r²SCAN gives Li3PS4 (Pnma) a cell volume per atom of 20.4 A^3/atom. r²SCAN gives Li₄Si₂B₂O₉ (P1, No. 1) a cell volume per atom of 8.9 A^3/atom. r²SCAN predicts that Ti2NbAs (P42/mmc) has a cell volume per atom of 16.1 A^3/atom. r²SCAN+rVV10 predicts that barium tin hydride (BaSnH) (Cmcm, No. 63) has a cell volume per atom of 26.8 A^3/atom. r²SCAN+rVV10 predicts that potassium hafnium telluride (K₂HfTe₃) (P6₃/mcm, No. 193) has an E_f of -1.16 eV per atom. r²SCAN predicts that LiLuPd2 (Fm-3m) has a calculated E_g of 0.00 eV. r²SCAN+rVV10 predicts that Li2TlAlS4 (I-42m) has a calculated E_g of 1.75 eV. r²SCAN gives La₂CBr (P3̄m1, No. 164) an rms Fermi velocity of 4.13 10⁵ m/s and an intermediate plasma frequency ω_p normalized to the smallest ω_p of 1.7. r²SCAN gives magnesium technetium ruthenium boride (Mg₂TcRuB₂) (F222, No. 22) an E_f of -0.17 eV per atom. PBEsol gives bismuth copper oxide (BiCuO₂) (P2/c, No. 13) a magnetic moment of 0.00 μB/atom. a learned potential, quasi-harmonic to first order, on a structure that the potential relaxed and DFT didn't gives KTlMg2F6 (Fm-3m) an average linear thermal expansion coefficient at 300 K (machine-learning potential) of 18.1 10⁻⁶/K, a Grüneisen γ (300 K, ML potential) of 1.51, a thermal pressure coefficient at 300 K from a machine-learning potential of 4.19 MPa/K, an a-axis CTE at 300 K (MLIP) of 18.1 10⁻⁶/K, a linear thermal expansion coefficient along the b axis at 300 K from a machine-learned potential of 18.1 10⁻⁶/K and a MLIP-predicted c-axis CTE at 300 K of 18.1 10⁻⁶/K. PBE gives Ce2OsIr2Pd (C2/m) a magnetic moment of 0.00 μB/atom.